First-principles data

Crystal & Space group & Case & Method & Remark & Result & experimental value \\
\hline
Hf3 N4 Zr1 & R3̄m & (101̄0) in-plane biaxial strain of +1% & DFT-PBE & - & lattice constant a 3.204 Å; lattice constant c 31.93 Å; density 11.88 g/cm³; mean distance to the nearest neighbour 2.262 Å; shortest distance from Hf to its first shell of neighbours 2.240 Å; longest distance from Hf to its first shell of neighbours 2.289 Å & - \\
SbTaS2Se2 & P-6m2 & -1% uniaxial strain along [11-20] & PBE+D3(BJ) & - & volume 22 Å³/atom & - \\
Fe3 Mn1 & C2/m & at 2 GPa & DFT-PBE & doubtful & longest distance from Fe to its first shell of neighbours 2.524 Å; change in volume -1.536 % & - \\
Na2CO3 & C2/m & - & DFT-PBEsol & - & calculated smallest direct gap 4.052 eV & - \\
NaCl-type lithium iodide & - & at 2 GPa & DFT-r2SCAN & - & lattice constant a 5.847 Å; density 4.448 g/cm³; mean distance to the nearest neighbour 2.923 Å; shortest distance from I to its first shell of neighbours 2.923 Å; longest distance from I to its first shell of neighbours 2.923 Å; change in volume -7.235 % & LiI (Fm-3m) at ambient pressure: density 4.06 g/cm³ (298 K); LiI (rock salt, Fm-3m) at ambient pressure: a = 6 Å (X-ray diffraction) \\
Cu5 Ni1 Sn2 & Pmm2 & - & DFT-PBEsol & - & density of states at the Fermi level 0.349 states/eV per atom & - \\
WSe₂ (tungsten diselenide) & - & isolated sheet & DFT-r2SCAN & - & electron affinity 3.7 eV & - \\
Mg5Cd3Se8 & P222 & - & WC & - & calculated smallest direct gap 1.794 eV & - \\